1. Sb2SeTe2 (space group R3m), sheet, 2 layers: PBE+D3(BJ) (remark: doubtful) electron affinity 4.9 eV